We ran DFT-r2SCAN on an In atom (bonded to 6 O; 3.98 Å from the defect) at interstitial H (charge -1; as a hydroxyl; nearest metals Zn at 2.4 Å, Zn at 2.4 Å, Ga at 3.1 Å, In at 3.4 Å and Ga at 3.4 Å) in a-In–Ga–Zn–O with cation ratio In:Ga:Zn = 1:1:4 (remark: not checked against measurements; a learned potential made the glass; metals trap two of the electrons, and in HSE06 such forms are almost never as stable as charge +1; without the cell's charged background, about 0.2 eV higher per unit of positive charge; with the core hole its sign may differ) and found that its In 1s binding energy shift in the initial-state approximation, relative to the In mean in the pristine film is -0.09 eV and its change in the atom's initial-state In 1s binding energy on introducing the defect is -0.18 eV.

When the gas-phase reaction Ru(cymene)(chd) → Ru(chd) + cymene (chd: 1,3-cyclohexadiene, cymene: p-cymene) is calculated with RPBE//PBE0-D3(BJ) (remark: not checked against measurements), the enthalpy change for the reaction at 298 K is 226.0 kJ/mol.

When an oxygen divacancy (Va$_\text{O}$–Va$_\text{O}$) in ZnO (charge +1, spin 1/2, about C1 symmetry, nucleus: O with 4 Zn at 1.93 to 2.00 Å, 3.8 Å from the atom with the most spin) is calculated with DFT-HSE06 (remark: this charge is never the stable one), the p-orbital spin population in the atom's PAW sphere is 0.017 electrons.

When a Ga-on-Sn substitution in tetragonal rutile SnO$_2$ (charge +1, spin 1, about C2v symmetry, nucleus: O with 2 Sn at 2.19 Å and 1 Ga at 2.21 Å, with the most spin, mean of 2 alike) is calculated with DFT-HSE06, the a$_{iso}$(¹⁷O) is -25.9 MHz, the anisotropic ¹⁷O hyperfine coupling constant b (A∥ = a + 2b) is -66.3 MHz, the nuclear quadrupole coupling constant of ¹⁷O is -13.5 MHz, the nuclear quadrupole coupling asymmetry η is 0.21, the net spin within the atom's Voronoi cell is 0.909 electrons and the s-projected spin magnetization within the atom's PAW sphere is 0.013 electrons.

When the etch step (*Ge)2(*GeCl)SiCl + HCl(g) → (*Ge)2SiCl2 + *GeHCl (HCl breaking the Si-Ge dimer bond) on Cl-terminated Si$_{0.5}$Ge$_{0.5}$(100)-(2×1) with one Cl per dimer atom (at the Si that starts bonded to Cl at 2.04, Ge at 2.38, Ge at 2.39 and Ge at 2.46 Å, whose 2.46 Å bond breaks, 1.22 nm² cell) is calculated with r2SCAN+rVV10 (remark: this method missed its lab check on barriers; one random arrangement of the alloy), the E$_a$ (from the adsorbed state) is 1.69 eV, the ΔE‡ measured from the separated reactants is 1.52 eV, the backward barrier is 1.65 eV and the overall activation barrier ΔE‡ (largest uphill difference between any state and a subsequent one) is 1.69 eV.

When interstitial Si in In3AlAs4 (P-43m) (an ordered alloy) is calculated with DD-RSH-CAM, the closest silicon–arsenic distance, charge state +2 is 2.54 Å and the closest silicon–arsenic distance, charge state 0 is 2.39 Å.

When a Ga atom (neighbours O at 1.83, 1.83 and 1.84 Å; H at 1.68 Å; nearest metal Ga at 2.93 Å; 1.68 Å from the defect) at an O vacancy holding one H (charge -1; as H on metal; the missing O was bonded to 1 In and 2 Ga; nearest metals Ga at 1.8 Å, Ga at 2.0 Å, Ga at 2.8 Å, In at 3.0 Å and Zn at 3.3 Å) in a-In–Ga–Zn–O with cation ratio In:Ga:Zn = 1:3:2 is calculated with DFT-r2SCAN (remark: not checked against measurements; a learned potential made the glass; metals trap two of the electrons, and in HSE06 such forms are almost never as stable as charge +1; includes a lasting rearrangement of the glass; without the cell's charged background, about 0.2 eV higher per unit of positive charge; with the core hole its sign may differ), the Ga 1s binding energy shift in the initial-state approximation, relative to the Ga mean in the pristine film is 0.34 eV and the change in the atom's initial-state Ga 1s binding energy on introducing the defect is 0.34 eV.

We ran r2SCAN on r2SCAN+rVV10 geometries on the reaction B-N + H2 → B-H + H-N of one molecule with one B-N bond in trigonally bonded (sp²) a-BN (at one 1.48 Å bond picked for a low transition state, with the attacked B bonded to 3 N, and the leaving N to 3 B at angles of 102° and 143° to the bond) (remark: the same calculation in r2SCAN+rVV10 missed its lab check on reaction energies; the glass is a bond-switching model; other bonds change too) and found that its ΔE$_{rxn}$ (vs. free molecule + empty glass, negative = favourable) is -1.50 eV.

We ran transition-state theory on r2SCAN-D4//PBE0-D3(BJ) on the gas-phase reaction GeMe4 + HF → GeMe3F + CH4 (remark: not checked against measurements; the barrier from the reactants' complex may be much higher) and found that its log10 of the pseudo-first-order rate constant in s⁻¹ at 100 Pa of co-reactant and 200 °C is -10.4, its log10 of the pseudo-first-order rate constant in s⁻¹ at 100 Pa of co-reactant and 300 °C is -8.0 and its log10 of the pseudo-first-order rate constant in s⁻¹ at 100 Pa of co-reactant and 400 °C is -6.3.

We ran DFT-r2SCAN on an O vacancy holding one H (charge 0; as H on metal; the missing O was bonded to 3 Ga; nearest metals Ga at 2.2 Å, Ga at 2.4 Å, Ga at 2.6 Å, Ga at 3.1 Å and Ga at 3.3 Å) in a-Ga$_2$O$_3$ (remark: not checked against measurements; a learned potential made the glass; this form is never the stable one in HSE06) and found that its RMS field spread σ$_B$ of the whole In, Ga and H EPR hyperfine pattern about its center of gravity is 181.0 mT, its second-moment width √M$_2$ of the full In, Ga and H ESR hyperfine envelope omitting the nucleus with the largest share of M$_2$ is 2.7 mT and its spin delocalization (participation ratio, fraction of the ~180-atom cell) is 0.014.

When a free pair of neutral vanadium and antimony atoms (lowest electronic state found) is calculated with scalar-relativistic r2SCAN, the HOMO eigenvalue at an interatomic distance of 0.6 Å is -4.46 eV, the HOMO eigenvalue at an interatomic distance of 0.7 Å is -4.60 eV, the HOMO eigenvalue at an interatomic distance of 0.8 Å is -4.93 eV, the HOMO eigenvalue at an interatomic distance of 0.9 Å is -5.03 eV, the HOMO eigenvalue at an interatomic distance of 1 Å is -4.89 eV and the HOMO eigenvalue at an interatomic distance of 1.1 Å is -3.54 eV.

We ran LC-ωPBE-D3(BJ)/SMD//B3LYP-D4 on the aqueous cleavage of the Ge-O bond of GeH2(GeH3)-OH (a cluster model of germanium) by HF with H3O⁺ (3 further explicit waters, etchant at 1 mol/L, its parts already together, associative path) (remark: this method missed its lab check) and found that its complexation free energy at 25 °C (reactant complex minus separated reactants) is 16.5 kJ/mol, its ΔG of the adduct intermediate with respect to the separate reactants at 25 °C is 9.5 kJ/mol and its Gibbs energy ΔG of the post-reactive complex relative to the reactants at infinite separation (25 °C) is 0.7 kJ/mol.

When the reaction O-SiH(NMe2)2* + OH → O-Si(NMe2)2(OH)* + H (ligand's substitution by a radical; following O-H* + SiH(NMe2)3 → O-SiH(NMe2)2* + HNMe2; the grafted Si is bonded to one O of the surface) on alpha-cristobalite SiO$_2$ (101) surface, single silanol coverage 4.9 /nm² (1.63 nm² cell) is calculated with ωB97M-V//r2SCAN+rVV10 with a CCSD(T) cluster correction (remark: not checked against measurements), the E$_{rxn}$ (separated products vs. separated reactants) is -1.65 eV, the E(adsorbed products) − E(separated reactants), before desorption is -1.63 eV and the product desorption energy is -0.02 eV.

When a surface O atom (bonded to 2 Hf, and to C of the adsorbate; 1.8 Å below the adsorbate-free surface's top heavy atom) beside reacted CH2 (turned into CH3 (with H from the slab, on O)) on amorphous HfO$_2$ bearing 6.7 OH groups per square nanometer (coverage 0.84 per nm²) is calculated with r2SCAN+rVV10 (remark: one small patch, and a learned potential made the glass; other products may be lower), the minimum O–Hf bond length is 2.19 Å, the O-Hf bond length (max) is 2.20 Å and the surface–adsorbate O–C bond length is 1.43 Å.

When anti-site disordering in RuSi (Pm-3m, #221) (long-range order parameter 0.75, where 1 is ordered and 0 random) is calculated with DFT-PBEsol (remark: the lattice partly rebuilt itself on relaxing; a cell changed shape, which a film might not allow; not fully relaxed), the calculated density is 8.32 g/cc and the (V − V$_{perfect}$)/V$_{perfect}$ at equal number of lattice sites (uncertainty ≥ 0.5 pp) is 4.1 %.

We ran r2SCAN + harmonic transition-state theory on a regular O atom near the interface of amorphous HfO2 on amorphous In3GaZn2O8 (6.4 Å into the amorphous In3GaZn2O8 from interface 1, total charge +1, reaction: O-H → H on another O, sought towards the channel's middle) (remark: one path at one site in one model; may include a change elsewhere in the stack; only H's modes are counted; no tunnelling; not checked against measurements) and found that its forward H/D kinetic isotope effect at 125 °C is 3.6 and its forward H/D kinetic isotope effect at 400 °C is 2.3.

We ran DFT-HSE06 on a Br-on-S substitution in 2H-MoS$_2$ (remark: this method missed its lab check) and found that its charge-state transition level (1+/0) referenced to the VBM is 0.87 eV and its charge-state transition level (1+/0) under the CBM is 0.57 eV.

When SrPd2Bi2 (P21/m) (r2SCAN structure, axes b < a < c) is calculated with LAK + Boltzmann transport with a constant mean free path (remark: the same calculation in r2SCAN missed its lab check; without dispersion, so weakly bound layers or chains may lie too far apart; a component's sign depends on the scattering that is assumed; so anisotropic that a polycrystal's value can lie far from the mean), the low-field ordinary Hall constant at 295 K, averaged over field directions (positive if hole-like) is 1.74 ×10⁻¹⁰ m³/C.

When Cu(P(CH3)3)(acac) adsorbed on Cu(111) (acac: acetylacetonate) is calculated with rev-vdW-DF2, the shortest adsorbate-surface Cu-Cu bond length is 2.43 Å, the minimum adsorbate–surface C–Cu distance is 2.27 Å, the r$_{max}$(C–C), adsorbate-internal bonds is 1.51 Å, the longest Cu-O bond length in the adsorbate is 2.10 Å, the length of the C–O bond in the adsorbed state is 1.26 Å and the length of the Cu–P bond in the adsorbed state is 2.23 Å.

We ran r2SCAN+rVV10 on a shorted metal-ferroelectric-metal structure of Pca2_1 Hf$_{0.5}$Zr$_{0.5}$O$_2$(001) with W(110) as top and bottom electrodes (8 cation planes thick, ordered alloy, bcc W strained to fit the film, abrupt single-domain model, polarization counted from cubic fluorite, with 1/6 O added for each outermost cation at its top interface, polarized toward the top interface) (remark: not checked against measurements; includes any change in the interface's reconstruction) and found that its oxidation energy of the stoichiometric interface (relative to O$_2$ at 0 K, uncorrected) is -4.41 eV per O added.

When gaseous TaI4⁺ (singlet, cation of: tantalum tetraiodide) is calculated with ωB97X-D3(BJ), the distance from the tantalum centre to a ligand iodine atom is 2.528 Å, the minimum I-Ta-I angle is 109 deg and the maximum bond angle θ(I-Ta-I) is 110 deg.

When the gas-phase EI fragmentation pathway Mn(OAc)$_2$ + e⁻ → [Mn(OAc)]⁺ + OAc + 2e⁻ is calculated with B2GP-PLYP-D3(BJ)//ωB97X-D3(BJ) (remark: not checked against measurements), the thermodynamic threshold (T = 0 K) is 11.86 eV.

We ran rev-vdW-DF2 on Al(N(CH$_3$)$_3$)* → Al* + N(CH$_3$)$_3$* on the Co(0001) surface (remark: this method puts whole depositions too far uphill) and found that its ΔE of reaction with adsorbates at infinite separation is 0.38 eV.

When polar orthorhombic (Pca21) Hf0.5Zr0.5O2 with La on 12.5% of the cation sites and compensating vacancies on 3.12% of the O sites (stress-free, one quasi-random Hf14Zr14La4O62 cell, lowest unconstrained path found for polarization reversal in 32 formula units) is calculated with r2SCAN+rVV10 (remark: not checked against measurements), the barrier height for polarization switching is 79.4 meV per formula unit.